{"formula": "IrPTe", "sg": "P21/c", "xc": "DFT-PBEsol", "volume [Å^3/atom]": 19}
{"formula": "TiIr2Ni", "sg": "I-4m2", "case": "on the lattice of TiCo2Ni", "xc": "GAM", "density of states within about 0.2 eV of the Fermi energy [states/eV per atom]": 1.178, "Fermi velocity averaged over the Fermi surface [10⁵ m/s]": 2.075, "largest atomic spin magnetic moment [μB]": 0.000}
{"formula": "Hf2OBr5", "sg": "I4/mmm", "xc": "DFT-PBEsol", "density of states within about 0.2 eV of the Fermi energy [states/eV per atom]": 0.329}
{"formula": "Ba2MgAgAl4", "sg": "C2/m", "case": "+1.6% uniaxial strain along [010], other dimensions held", "xc": "DFT-PBEsol", "density of states within about 0.2 eV of the Fermi energy [states/eV per atom]": 0.716, "strain energy [meV/atom]": 1.904, "uniaxial normal stress (compression negative) [GPa]": 1.344}
{"formula": "AlB2-type CrB2", "sg": "P6/mmm", "case": "+1% uniaxial strain along [0001], other dimensions held", "xc": "rVV10", "magnetization M [Bohr magnetons per atom]": 0.0}
{"formula": "Ag2MgSiO4", "sg": "I-4", "case": "P = 6 GPa", "xc": "optB88-vdW", "remark": "doubtful", "harmonic average of the effective mass of holes over crystal directions [m₀]": 2.424}
{"formula": "Mg2HgZnSeTe3", "sg": "Pmm2", "xc": "DFT-PBEsol", "calculated smallest direct gap [eV]": 0.892}
{"formula": "HfZrZn2Ga4", "sg": "I4/mmm", "case": "(110) in-plane biaxial strain of +1%", "xc": "rMS-RPBEl", "density of states within about 0.2 eV of the Fermi energy [states/eV per atom]": 0.268}
{"formula": "Ti2NiLi5", "sg": "I4/mmm", "xc": "HISS", "calculated band gap [eV]": 0.0}
{"formula": "Mn7CuN2", "sg": "P4/mmm", "xc": "r2SCAN+SOC", "density of states within about 0.2 eV of the Fermi energy [states/eV per atom]": 0.561, "largest atomic spin magnetic moment [μB]": 3.893, "magnitude of the largest atomic orbital magnetic moment [μB]": 0.017}
{"formula": "C4H6Cl10Sn4", "sg": "P-1", "xc": "DD-RSH-CAM", "calculated smallest direct gap [eV]": 5.702}
{"formula": "CuCd2AlTe4", "sg": "I-42m", "xc": "GAM", "volume [Å^3/atom]": 34}
{"formula": "NbWRuCu5", "sg": "Pmm2", "xc": "DFT-r2SCAN", "volume [Å^3/atom]": 13}
{"formula": "SbS2", "sg": "C2/m", "xc": "GLLB-SC", "calculated smallest direct gap [eV]": 2.297}
{"formula": "Y3In4Al2", "sg": "C2/m", "xc": "DFT-HSE06", "density of states within about 0.2 eV of the Fermi energy [states/eV per atom]": 0.289}
{"formula": "AlRu2MoN4", "sg": "P3m1", "case": "with the lattice vectors of CrRu2MoN4", "xc": "BLYP", "density of states within about 0.2 eV of the Fermi energy [states/eV per atom]": 0.590}
{"formula": "In7GaN5Sb3", "sg": "R3m", "xc": "vdW-DF", "remark": "doubtful: it includes the strain energy of another functional's geometry", "formation enthalpy [eV/atom]": 0.2}
{"formula": "Nb2CrRh", "sg": "P4/mmm", "xc": "PET-OMat-S (machine-learned potential)", "formation enthalpy [eV/atom]": -0.2}
{"formula": "Sc2BiSbTe6", "sg": "Cm", "xc": "TASK", "harmonic average of the effective mass of holes over crystal directions [m₀]": 0.387}
{"formula": "LiYO2", "sg": "P4/nmm", "xc": "PET-OMat-S (machine-learned potential)", "arithmetic mean of the Voigt and Reuss shear moduli [GPa]": 30.19, "VRH-averaged elastic modulus E [GPa]": 83.00, "C11 [GPa]": 223.9, "C12 [GPa]": 45.37, "C13 [GPa]": 58.92, "C33 [GPa]": 219.2}
{"formula": "WRu4NiAl2", "sg": "R-3m", "xc": "r2SCAN+rVV10", "calculated band gap [eV]": 0.0}
{"formula": "SnSi4", "sg": "I41/amd", "case": "with the lattice vectors of GeSi4", "xc": "PET-MAD-S 1.6 (machine-learned potential)", "C44 [GPa]": 52.73, "ν (Hill average)": 0.337, "v_L (polycrystal) [km s⁻¹]": 6.801, "transverse sound velocity v_t of the polycrystalline aggregate [km s⁻¹]": 3.370, "elastic Debye temperature θ_D [K]": 410.6}
{"formula": "boron subarsenide (B6As)", "case": "+0.75% [0001]/[11-20] shear strain", "xc": "DFT (LDA)", "strain energy [meV/atom]": 0.286, "shearing stress (τ) [GPa]": 1.363}
{"formula": "Hf8Zn", "sg": "I4/mmm", "case": "at 2 GPa", "xc": "DFT-r2SCAN", "cell parameter a [angstrom]": 9.368, "unit-cell parameter c [angstrom]": 4.287, "calculated density [g/cm³]": 13.18, "avg. NN distance r_NN [angstrom]": 3.072, "shortest Zn nearest-neighbour distance [angstrom]": 3.068, "first-shell Zn bond distance (max.) [angstrom]": 3.120}
{"formula": "ZrNi3Ge4", "sg": "Pm", "xc": "DFT-PBEsol", "density of states within about 0.2 eV of the Fermi energy [states/eV per atom]": 0.484}
{"formula": "Ir3Fe3Cu2", "sg": "Cmmm", "case": "(001) in-plane biaxial strain of -1.2%", "xc": "PET-OMat-S (machine-learned potential)", "volume [Å^3/atom]": 13}
{"formula": "Sc2MnNi3", "sg": "Cmmm", "case": "uniaxial strain ε = -0.8% along [001]", "xc": "DFT-PBEsol", "first-shell Ni bond distance (max.) [angstrom]": 3.220, "mean lateral strain ε_lat [%]": 0.343}
{"formula": "Cs2GaH4F", "sg": "P4/mmm", "case": "with the lattice vectors of Cs2AlH4F", "xc": "RS-DDH", "calculated band gap [eV]": 3.1}
{"formula": "Fe2Co3PdNi2", "sg": "Cmmm", "xc": "EAM (force field)", "arithmetic mean of the Voigt and Reuss shear moduli [GPa]": 52.36, "VRH-averaged elastic modulus E [GPa]": 141.2, "ν (Hill average)": 0.348, "v_L (polycrystal) [km s⁻¹]": 4.989, "transverse sound velocity v_t of the polycrystalline aggregate [km s⁻¹]": 2.408, "elastic Debye temperature θ_D [K]": 354.2}
{"formula": "Mg3Nb2O8", "sg": "C2/m", "xc": "SevenNet-l3i5 (machine-learned potential)", "formation enthalpy [eV/atom]": -2.7}
{"formula": "Li9Mg2CdO3", "sg": "P-3m1", "xc": "MACE-MPA-0 (machine-learned potential)", "arithmetic mean of the Voigt and Reuss shear moduli [GPa]": 25.06, "VRH-averaged elastic modulus E [GPa]": 62.59, "C11 [GPa]": 81.46, "C12 [GPa]": 24.84, "C13 [GPa]": 18.41, "C33 [GPa]": 87.65}
{"formula": "V3GaC", "sg": "Cmcm", "xc": "DFT-PBEsol", "remark": "doubtful: two programs disagree under PBEsol", "R at 589 nm [%]": 49.23, "k at 589 nm": 2.740, "k at 193 nm": 2.268}